DFT results

RbBrF2 (space group R-3m), (11-20) surface, 9.1 Å film by HSE12s => electron affinity 2.31 eV
CaLaCuTe3 (space group P21/m), (010) surface, 4.3 Å film by r2SCAN+rVV10 => electron affinity 3.29 eV
rhombohedral HfZrSnSe6 (space group R3, No. 146), nanosheet, layer count 1 by rVV10 => electron affinity 5.84 eV
orthorhombic CaH2F4(0 1 0) surface (space group Fddd, No. 70), thickness t = 12.6 Å by HSE06 hybrid DFT => electron affinity 1.08 eV
Sr2GaSbP (space group P21/m), (010) surface, 8.8 Å film by HSE06 hybrid DFT => electron affinity 2.98 eV
monoclinic Sc5SbSe5(1 0 0) surface (space group C2/m, No. 12), thickness t = 5.8 Å by r2SCAN meta-GGA => electron affinity 3.61 eV
YMoO3 (space group Pnma), (100) surface, 11.8 Å film by r2SCAN meta-GGA (remark: not the ground state) => electron affinity 2.96 eV
rhombohedral In2ZrI6 (space group R-3, No. 148), nanosheet, 3-layer slab by DFT-LDA => electron affinity 4.31 eV
orthorhombic Ca2Pb (dicalcium plumbide) (space group Pnma, No. 62), (1 0 0) facet, thickness t = 7.4 Å by DFT-LDA => electron affinity 2.78 eV
monoclinic Sr2In2O5(1 0 0) surface (space group C2/m, No. 12), thickness t = 19.2 Å by DFT (PBEsol) => electron affinity 2.70 eV
triclinic Ba2PN3(0 0 1) surface (space group P-1, No. 2), thickness t = 6.3 Å by HSE06 hybrid DFT => electron affinity 0.66 eV
orthorhombic Tl2Cu2SnSe4(1 1 0) surface (space group Fmm2, No. 42), thickness t = 8.0 Å by DFT (PBEsol) => electron affinity 4.45 eV